DFT results

1. Ag2HgSnTe2Se2 (C2): HSE06 with spin-orbit coupling where it matters, averaged at 300 K, over all directions HSE06 mean hole effective mass m_h* 0.51 mₑ
2. CdSiP2 (cadmium silicon phosphide) (I-42d, No. 122): HSE06 with spin-orbit coupling where it matters, averaged at 300 K, over all directions HSE06 mean hole effective mass m_h* 0.44 mₑ; vs experimental value: hole mass 0.7 m_e (chalcopyrite)
3. SnPb4TeS4 (R3m, No. 160): HSE06 with spin-orbit coupling where it matters, averaged at 300 K, over all directions HSE06 mean hole effective mass m_h* 0.11 mₑ
4. CdAlSbTe (R3m): HSE06 with spin-orbit coupling where it matters, averaged at 300 K, over all directions HSE06 mean hole effective mass m_h* 0.34 mₑ
5. CuInTeS (I212121): HSE06 with spin-orbit coupling where it matters, averaged at 300 K, over all directions HSE06 mean hole effective mass m_h* 0.39 mₑ
6. In2Cu2Se3S (C2, No. 5): HSE06 with spin-orbit coupling where it matters, averaged at 300 K, over all directions HSE06 mean hole effective mass m_h* 0.79 mₑ
7. HgAg2GeTe3S (Cm, No. 8): HSE06 with spin-orbit coupling where it matters, averaged at 300 K, over all directions HSE06 mean hole effective mass m_h* 0.30 mₑ
8. BaGa2As2 (P21/c): HSE06 with spin-orbit coupling where it matters, averaged at 300 K, over all directions HSE06 mean hole effective mass m_h* 0.59 mₑ